Computed values

compound & space group & system & theory & remark & result \\
\hline
Cd$_2$Zn & #139 & - & PET-OMAD-S (machine-learned potential) & - & lowest zone-center optical phonon frequency (negative if imaginary) 54.18 cm^-1 \\
TiGeO$_4$ & #65 & +1% biaxial strain parallel to (100) & DFT (PBE) & - & lowest zone-center optical phonon frequency (negative if imaginary) 63.56 cm^-1 \\
Li4NiHg2Sn & R3m & - & PET-OMat-S (machine-learned potential) & - & lowest zone-center optical phonon frequency (negative if imaginary) 44.96 cm^-1 \\
La$_2$Si$_2$O$_7$ & #227 & ε = -2.4% along [001], all other strain components zero & DFT (PBE) & - & lowest zone-center optical phonon frequency (negative if imaginary) 40.37 cm^-1 \\
ordered InP$_{0.5}$As$_{0.5}$ & #115 & - & PET-MAD-S 1.6+D3(BJ) (machine-learned potential) & - & lowest zone-center optical phonon frequency (negative if imaginary) 59.67 cm^-1 \\
K$_4$PI & #166 & - & DFT-LDA & - & lowest zone-center optical phonon frequency (negative if imaginary) 47.76 cm^-1 \\
PtPd$_2$TiSi$_4$ & #6 & - & SevenNet-l3i5 (machine-learned potential) & doubtful: it relaxed to a cell whose proportions differ from the given one's by over 8% & lowest zone-center optical phonon frequency (negative if imaginary) 74.63 cm^-1 \\
GaSr2VO6 & P4/mmm & - & PET-MAD-S 1.6 (machine-learned potential) & - & lowest zone-center optical phonon frequency (negative if imaginary) -339.2 cm^-1 \\
Ga$_2$AlP$_3$ & #119 & +0.75% biaxial strain parallel to (001) & GFN1-xTB (tight binding) & - & lowest zone-center optical phonon frequency (negative if imaginary) 87.92 cm^-1 \\
YAlN$_2$ & #115 & - & DFT (PBE) & - & lowest zone-center optical phonon frequency (negative if imaginary) 235.4 cm^-1; mean clamped-ion dielectric constant 6.341; polarization-averaged long-wavelength refractive index 2.518; extraordinary minus ordinary refractive index 0.077 \\
CSi$_9$ & #160 & - & PET-MAD-S 1.6 (machine-learned potential) & - & lowest zone-center optical phonon frequency (negative if imaginary) 88.90 cm^-1 \\
CoNiB & Fmmm & - & MACE-MPA-0 (machine-learned potential) & - & lowest zone-center optical phonon frequency (negative if imaginary) 124.5 cm^-1 \\